First-principles data

low-density non-crystalline InGaZnO₄ (mass density 4.75 g/cm³), 24 Zn atoms, quenched sample no. 1, free of defects | r2SCAN (remark: not checked against measurements; a learned potential made the glass) | std dev of initial-state ΔBE(Zn 1s) over atomic sites 0.40 eV | most negative deviation of the initial-state zinc 1s binding energy from its mean -0.52 eV | largest upward shift of the Zn 1s core-level binding energy from its site-averaged value (initial-state model) 0.85 eV